According to optB88-vdW//rev-vdW-DF2, the reaction CHC(C)O* → CCO* + CH* on Rh(211) precovered with 16.9 O per nm² (1.07 nm² cell) (remark: not checked against measurements; the surface itself rearranges; the layer rearranges into a higher form than its reference, and a lower one may exist; an adsorbed state may be short-lived; the layer rearranges into a lower form than its reference; the layer has a lower arrangement that the search missed; may include a further rebuilding of the surface; the layer is metastable) has a surface reaction energy ΔE, each adsorbate in its own cell of -0.50 eV.
According to HSE06-D3(BJ)//r2SCAN+rVV10, the etch step *TiBr + HBr(g) → *TiBr-Br + H (on 1 O) (HBr splitting its H-Br bond; once the site has reacted with 1 HBr) on uncovered (110) surface of TiO$_{2}$ in the rutile structure (1.15 nm^2 surface supercell) (remark: not checked against measurements; other bonds change too; sensitive to the slab's thickness; the product isn't quite the equation's) has a reaction energy referenced to the separated reactants of -0.65 eV.
At the rev-vdW-DF2 level, the loss of one H atom from adsorbed SiH$_{2}$Cl to the Co/Si-terminated CoSi$_{2}$(110) surface, leaving SiHCl* and H* (remark: not checked against measurements) shows a surface reaction energy ΔE, each adsorbate in its own cell of 0.05 eV.
According to optB88-vdW//r2SCAN+rVV10, the reaction N-H* + SiH3(NSi2H6) → N-SiH2(NSi2H6)* + H2 on a-Si$_{3}$N$_{4}$ surface bearing 4.3 NH$_{2}$ groups and 4.3 NH groups per nm² (simulation cell cross-section 1.16 nm²) (remark: not checked against measurements; its edge-sharing tetrahedra may be unusually reactive; one patch of a glass that a learned potential made; the slab has a lower form) has a ΔE$_{r}$ for forming the adsorbed products from the non-interacting reactants of -1.18 eV, an energy of the separated products relative to the separated reactants of -1.07 eV and a byproduct desorption energy, E$_{des}$ of 0.11 eV.
At the optB88-vdW//rev-vdW-DF2 level, the decomposition of surface-bound WOCl$_{4}$ to surface-bound WOCl$_{3}$ and chlorine adatom on W(110) (remark: this method puts whole depositions too far uphill) shows a surface reaction energy ΔE, each adsorbate in its own cell of -1.22 eV.
According to rev-vdW-DF2, the splitting of surface-bound MoON into surface-bound MoO and one nitrogen adatom on the (001) face of beta-Mo$_{2}$N terminated by molybdenum and nitrogen (remark: this method puts whole depositions too far uphill) has a surface reaction energy ΔE, each adsorbate in its own cell of 0.26 eV.
At the r2SCAN+rVV10//rev-vdW-DF2 level, the reaction HMe-amd* → Me-amd* + H* on Co/Si-terminated CoSi(100) (HMe-amd: N,N'-dimethylacetamidine, Me-amd: N,N'-dimethylacetamidinate) (remark: not checked against measurements; the slab's lower magnetic state isn't used) shows a surface reaction energy ΔE, each adsorbate in its own cell of -0.48 eV.
According to rev-vdW-DF2//r2SCAN+rVV10, the reaction Hf(NEtMe)4 → HfC12H32N4(H)* (in which the surface's O-H bond parts, with what it took from the surface in brackets; Hf(NEtMe)4 = tetrakis(ethylmethylamido)hafnium) at a full inhibitor layer of aniline (bound by aniline + OH* → C6H6N* + H2O; 4.2 per nm²) on amorphous HfO2 with 6.7 OH per nm² (1.19 nm² cell) (remark: not checked against measurements; a product has no bond to the surface, and might desorb; a surface atom is drawn up, over an unknown barrier; one patch of a glass that a learned potential made) has a ΔE$_{r}$ for forming the adsorbed products from the non-interacting reactants of 0.86 eV.